First-principles data

Calculations on an O atom (neighbours In at 2.08 Å (which has 5 O), In at 2.13 Å (6 O), In at 2.16 Å (5 O); 2.86 Å from the defect) at an O vacancy (charge 0; the missing O was bonded to 2 In and 2 Zn; nearest metals Zn at 1.6 Å, Zn at 1.9 Å, In at 2.1 Å, In at 2.5 Å and Ga at 3.4 Å) in a-In–Ga–Zn–O with cation ratio In:Ga:Zn = 2:1:1 (1 eV broadening, energies calibrated against the measured ZnO peak) with LAK with a full core hole on r²SCAN geometries (remark: such values missed their lab check; a learned potential made the glass) yield an onset of the O K-edge absorption (where the cross-section reaches 0.25 Mb) of 531.14 eV, a centroid of the O K-edge absorption (over 528 to 548 eV) of 538.40 eV, a peak energy of the O K-edge absorption (1st of 3 peaks) of 533.2 eV, a peak energy of the O K-edge absorption (2nd of 3 peaks) of 536.3 eV and a peak energy of the O K-edge absorption (3rd of 3 peaks) of 540.3 eV.
With LAK with a full core hole on r²SCAN geometries, we obtain for an O atom (neighbours Ga at 1.77 Å (which has 4 O), Ga at 1.94 Å (3 O), Ga at 1.95 Å (6 O); 3.23 Å from the defect) at an O vacancy (charge 0; the missing O was bonded to 3 Ga; nearest metals Ga at 1.7 Å, Ga at 1.9 Å, Ga at 3.1 Å, Ga at 3.2 Å and Ga at 3.7 Å) in amorphous Ga2O3 (a-Ga2O3) (1 eV broadening, energies calibrated against the measured ZnO peak) (remark: such values missed their lab check; a learned potential made the glass; includes a lasting rearrangement of the glass) an onset of the O K-edge absorption (where the cross-section reaches 0.25 Mb) of 532.54 eV, a centroid of the O K-edge absorption (over 528 to 548 eV) of 539.15 eV, a peak energy of the O K-edge absorption (1st of 3 peaks) of 535.3 eV, a peak energy of the O K-edge absorption (2nd of 3 peaks) of 537.8 eV and a peak energy of the O K-edge absorption (3rd of 3 peaks) of 545.9 eV.
With r²SCAN with half a core hole, we obtain for an O atom (neighbours In at 2.06 Å (which has 4 O), In at 2.07 Å (5 O), In at 2.17 Å (5 O); 2.08 Å from the defect) at an O vacancy (charge +2; the missing O was bonded to 2 In and 1 Ga; nearest metals In at 2.3 Å, In at 2.4 Å, Ga at 2.6 Å, Zn at 3.4 Å and Ga at 3.5 Å) in a-In–Ga–Zn–O with cation ratio In:Ga:Zn = 3:1:2 (1 eV broadening, energies calibrated against the measured ZnO peak) (remark: such values missed their lab check; a learned potential made the glass) an onset of the O K-edge absorption (where the cross-section reaches 0.25 Mb) of 530.36 eV, a centroid of the O K-edge absorption (over 528 to 548 eV) of 538.35 eV, a peak energy of the O K-edge absorption (1st of 3 peaks) of 533.4 eV, a peak energy of the O K-edge absorption (2nd of 3 peaks) of 536.0 eV and a peak energy of the O K-edge absorption (3rd of 3 peaks) of 540.7 eV.
With r²SCAN with a full core hole, we obtain for the O atom (of those within 4 Å) whose 1s level changes most at an O vacancy (charge 0) in a-In–Ga–Zn–O with cation ratio In:Ga:Zn = 10:1:1 (remark: such values missed their lab check; a learned potential made the glass; most sites may ionize in a larger cell; some sites include a lasting rearrangement of the glass) an onset of the O K-edge absorption (where the cross-section reaches 0.25 Mb, with 1 eV broadening, calibrated to ZnO's measured peak, mean over 14 sites) of 531.27 eV, an onset of the O K-edge absorption (where the cross-section reaches 0.25 Mb, with 1 eV broadening, calibrated to ZnO's measured peak, lowest of 14 sites) of 530.85 eV, an onset of the O K-edge absorption (where the cross-section reaches 0.25 Mb, with 1 eV broadening, calibrated to ZnO's measured peak, highest of 14 sites) of 531.55 eV, a scatter (1σ) of the onset of the O K-edge absorption (over 14 sites) of 0.19 eV, an onset of the O K-edge absorption (where the cross-section reaches 0.25 Mb, with 1 eV broadening, calibrated to ZnO's measured peak, mean over the 3 sites where it's bonded to 2 In and 1 Ga) of 531.34 eV and an onset of the O K-edge absorption (where the cross-section reaches 0.25 Mb, with 1 eV broadening, calibrated to ZnO's measured peak, mean over the 5 sites where it's bonded to 4 In) of 531.17 eV.
Calculations on an O atom (neighbours Zn at 2.02 Å (which has 4 O), In at 2.05 Å (5 O), In at 2.25 Å (5 O), In at 2.34 Å (6 O)) in amorphous InGaZnO4 (a-InGaZnO4) (defect-free quenched configuration #5, spectral broadening 1 eV, measured ZnO peak used as the energy calibration standard) with LAK with a full core hole on r²SCAN geometries (remark: such values missed their lab check; a learned potential made the glass) yield an onset of the O K-edge absorption (where the cross-section reaches 0.25 Mb) of 531.61 eV, a centroid of the O K-edge absorption (over 528 to 548 eV) of 538.13 eV, a peak energy of the O K-edge absorption (1st of 3 peaks) of 533.1 eV, a peak energy of the O K-edge absorption (2nd of 3 peaks) of 537.1 eV and a peak energy of the O K-edge absorption (3rd of 3 peaks) of 542.7 eV.
With r²SCAN with a full core hole, we obtain for an O atom (neighbours Ga at 1.78 Å (which has 3 O), Zn at 1.96 Å (4 O), Zn at 2.02 Å (4 O); 3.41 Å from the defect) at an O vacancy (charge +2; the missing O was bonded to 1 In, 1 Ga and 2 Zn; nearest metals Zn at 2.4 Å, In at 2.5 Å, Zn at 2.7 Å, Zn at 2.9 Å and Ga at 3.0 Å) in a-In–Ga–Zn–O with cation ratio In:Ga:Zn = 1:1:2 (1 eV broadening, energies calibrated against the measured ZnO peak) (remark: such values missed their lab check; a learned potential made the glass; includes a lasting rearrangement of the glass) an onset of the O K-edge absorption (where the cross-section reaches 0.25 Mb) of 531.18 eV, a centroid of the O K-edge absorption (over 528 to 548 eV) of 538.42 eV, a peak energy of the O K-edge absorption (1st of 3 peaks) of 533.0 eV, a peak energy of the O K-edge absorption (2nd of 3 peaks) of 536.7 eV and a peak energy of the O K-edge absorption (3rd of 3 peaks) of 538.9 eV.
With LAK with a full core hole on r²SCAN geometries, we obtain for an O atom (neighbours Zn at 1.93 Å (which has 4 O), In at 2.07 Å (4 O), Zn at 2.14 Å (5 O), In at 2.55 Å (5 O)) in a-In–Ga–Zn–O with cation ratio In:Ga:Zn = 2:1:2 (quenched configuration 1, free of defects, after an energy-lowering rearrangement, broadening width 1 eV, measured ZnO peak used as the energy calibration standard) (remark: such values missed their lab check; a learned potential made the glass) an onset of the O K-edge absorption (where the cross-section reaches 0.25 Mb) of 531.26 eV, a centroid of the O K-edge absorption (over 528 to 548 eV) of 537.99 eV, a peak energy of the O K-edge absorption (1st of 3 peaks) of 533.0 eV, a peak energy of the O K-edge absorption (2nd of 3 peaks) of 537.3 eV and a peak energy of the O K-edge absorption (3rd of 3 peaks) of 544.0 eV.
With r²SCAN with half a core hole, we obtain for an O atom (neighbours In at 2.11 Å (which has 5 O), In at 2.30 Å (6 O), In at 2.31 Å (6 O), Zn at 2.45 Å (5 O)) in amorphous In-Zn-O with In:Zn = 1:1 (defect-free quenched configuration #2, spectral broadening 1 eV, measured ZnO peak used as the energy calibration standard) (remark: such values missed their lab check; a learned potential made the glass) an onset of the O K-edge absorption (where the cross-section reaches 0.25 Mb) of 530.56 eV, a centroid of the O K-edge absorption (over 528 to 548 eV) of 537.55 eV, a peak energy of the O K-edge absorption (1st of 2 peaks) of 533.0 eV and a peak energy of the O K-edge absorption (2nd of 2 peaks) of 537.5 eV.